Calculated properties

Calculations on a (110)-oriented surface of Co5Fe4 [I4/mmm] with RPBE (remark: on (110), O next to Fe, H to Co and Fe) yield an E_a(H2O(g) dissociative adsorption, RPBE) of 0.58 eV, a dissociation barrier of adsorbed H2O (RPBE) of 0.77 eV and a transition-state energy E_TS for dissociative adsorption of H2O with the RPBE functional of 0.58 eV.
Calculations on IrAl2 [Pnma] with r2SCAN yield a density of 9.24 g/cm3, a cohesion energy of 5.61 eV/atom and a density of states at the Fermi energy of 0.22 per eV per atom.
Calculations on AlB2-type Ga2Ba [P6/mmm] with r2SCAN yield a bulk modulus K of 41 GPa.
Calculations on SrTi2Bi2O [P4/mmm] with r2SCAN+rVV10 yield a magnetic moment of 0.00 μB per atom.